PBE gives a neutral titanium-site vacancy (V_Ti) in rhombohedral Ti2CN (R-3m) (28-atom cell, from the pure elements) a formation energy E_f of 5.63 eV.